Computed values

* Sc-V-Co-Cu compound Sc₂V₂CoCu (P4/mmm): PBEsol density of states within about 0.2 eV of the Fermi level 0.806 states/eV per atom, spin polarisation near the Fermi level 1.07 %, largest spin moment on one atom 0.676 μB